Calculated properties

DFT (r2SCAN) run on Ga2TaAsO8 (Cmmm), -2.4% biaxial strain in the (010) plane finished: largest As–ligand distance in the first coordination shell = 1.846 angstrom, out-of-plane strain normal to (010) = 1.635 %
PET-MAD-S 1.6 (machine-learned potential) run on fergusonite LuNbO4, (001) plane strained biaxially by -1% finished: lowest q = 0 optical phonon frequency ν_opt (minus sign if imaginary) = 111.4 1/cm
DFT (r2SCAN) run on LaYTl2S4 (P2/m), +0.8% biaxial strain in the (001) plane finished: unit-cell parameter a = 7.250 angstrom, cell length b = 4.180 angstrom, c lattice constant = 7.796 angstrom, volumetric mass density = 5.652 g/cm3, mean nearest-neighbour distance = 2.918 angstrom, distance from sulfur to the closest atom in its first coordination shell = 2.772 angstrom
DFT (r2SCAN) run on orthorhombic RuRh3Au4 (C222, no. 21) finished: bulk modulus B = 214 GPa
MACE-MPA-0 (machine-learned potential) run on MgZrNi4 (F-43m) finished: lowest q = 0 optical phonon frequency ν_opt (minus sign if imaginary) = 111.1 1/cm
PET-OMAD-S (machine-learned potential) run on tetragonal LaRu2Al2 (I4/mmm, no. 139) finished: E_f = -0.37 eV per atom
DFT-PBEsol run on tetragonal YZrZn2 (P4/mmm, no. 123) finished: bulk resistivity × MFP, directional mean = 16.50 10⁻¹⁶ Ω m², ab-plane ρ × λ = 14.92 10⁻¹⁶ Ω m², ρλ along the c-axis = 20.95 10⁻¹⁶ Ω m², Poisson's ratio (Voigt–Reuss–Hill average) = 0.314, longitudinal acoustic velocity (polycrystalline average) = 4.577 km/s, polycrystalline transverse sound velocity = 2.382 km/s
DFT (r2SCAN) run on orthorhombic ordered Ba0.5Sr0.5IrGe3 (Amm2, no. 38) finished: theoretical electronic band gap = 0.00 eV
MACE-MPA-0 (machine-learned potential) run on trigonal NaFeO6Cl (P312, no. 149) (remark: doubtful: it relaxed to a cell whose proportions differ from the given one's by over 8%) finished: lowest q = 0 optical phonon frequency ν_opt (minus sign if imaginary) = 82.50 1/cm
DFT (r2SCAN) run on tetragonal Mg2Pd3Zn (P4/mmm, no. 123) finished: unit-cell parameter a = 2.996 angstrom, c lattice constant = 10.08 angstrom, volumetric mass density = 7.949 g/cm3, mean nearest-neighbour distance = 2.680 angstrom
WC run on rhombohedral CsAlC2S6 (R-3, no. 148) finished: theoretical electronic band gap = 0.92 eV
r²SCAN+D3(BJ)-ATM run on tetragonal SrInAlTe4 (P4/nbm, no. 125) finished: volume = 35.0 Å3/atom
DFT-PBEsol run on trigonal CsHgInF6 (P312, no. 149) finished: bulk modulus B = 26 GPa
PBEsol+SOC run on trigonal SrCdCu2As2 (P-3m1, no. 164) finished: near-Fermi-level density of states (DOS, window half-width ≈ 0.2 eV) = 0.135 states/eV per atom
HSEsol+SOC run on trigonal ordered CaAuP0.5Sb0.5 (P3m1, no. 156), pressurized to 3 GPa finished: theoretical electronic band gap = 0.00 eV
DFT (r2SCAN) run on tetragonal CoPtSi4 (P4/mmm, no. 123), pressurized to 3 GPa finished: ρλ along the c-axis = 18.09 10⁻¹⁶ Ω m²
r²SCAN+rVV10 run on orthorhombic Ta5VSe4 (Cmmm, no. 65) finished: E_f = -0.58 eV per atom
hybrid DFT (HSE06) run on orthorhombic PdSb2 (Pnnm, no. 58) finished: near-Fermi-level density of states (DOS, window half-width ≈ 0.2 eV) = 0.345 states/eV per atom
hybrid DFT (HSE06) run on FrRbAg2Te2 (P-3m1), at 4.5 GPa finished: theoretical minimum direct band gap = 1.563 eV
DFT-PBEsol run on monoclinic Ag2GeO3 (Cc, no. 9) (remark: doubtful) finished: directionally averaged hole effective mass (harmonic mean) = 3.685 m_0
DFT (LDA) run on Ru2RhNi (P2/m) finished: average Fermi velocity = 3.613 10⁵ m/s
hybrid DFT (HSE06) run on cubic RbLiSO4 (F-43m, no. 216), lattice fixed to that of CsLiSO4 finished: theoretical electronic band gap = 6.62 eV
DFT-PBEsol run on rhombohedral MgCN2 (R-3m, no. 166), -1% axial strain in the [11-20] direction (remark: without LO-TO splitting) finished: maximum zone-center phonon frequency (no LO-TO splitting) = 2149 1/cm
DFT (r2SCAN) run on hexagonal Mg3Pd2CuGa3 (P-62m, no. 189) finished: theoretical electronic band gap = 0.00 eV